Simulation summary

Task: estimate the r²SCAN result for interstitial H in amorphous In-Ga-Zn oxide (In:Ga:Zn = 2:1:2) (Fermi level at the conduction band minimum, against ½H2) (remark: a learned potential made the glass; not checked against measurements).
Answer: sample-to-sample standard deviation of E_form at the most favourable site, charge state +1 0.14 eV and sample-to-sample standard deviation of the defect formation energy at the lowest-energy site (q = -1, only hydride configurations counted at q = -1) 0.14 eV

Q: What does r²SCAN give for an O vacancy (charge +1; the missing O was bonded to 1 In and 2 Ga; nearest metals Ga at 1.5 Å, Ga at 1.7 Å, In at 2.4 Å, In at 3.4 Å and In at 3.7 Å) in amorphous InGaZnO4 cooled from the melt at 270 K/ps (remark: not checked against measurements; a learned potential made the glass; this form is never the stable one in HSE06)?
A: The rms width of the whole ESR spectrum from In, Ga and H hyperfine coupling is 58.4 mT, the standard deviation σ of the entire In, Ga and H hyperfine pattern in ESR after removing the nucleus with the largest contribution is 30.8 mT and the effective fraction of the ~170-atom cell over which the spin is delocalised (participation ratio) is 0.051.

Task: estimate the ωB97M-V//ωB97X-D3(BJ) result for the gas-phase reaction CH3CH2SH + SiCl(OSiH3)3 → HCl + Si(OSiH3)3(SCH2CH3) (second reactant: a molecular model of a chloride; surface modeled: silica) (remark: not checked against measurements).
Answer: ΔH_r(T = 298 K) 39.4 kJ/mol, reaction free energy ΔG at 100 °C and 1 bar 60.2 kJ/mol, reaction free energy ΔG at 200 °C and 1 bar 65.9 kJ/mol, reaction free energy ΔG at 300 °C and 1 bar 71.6 kJ/mol and reaction free energy ΔG at 400 °C and 1 bar 77.2 kJ/mol

Q: What does PBE0-D3(BJ)//ωB97X-D3(BJ) give for the gas-phase dissociative electron attachment e⁻ + SiCl2(NMe2) → SiCl2 + NMe2⁻ (remark: not checked against measurements)?
A: The thermodynamic threshold (T = 0 K) is 1.92 eV.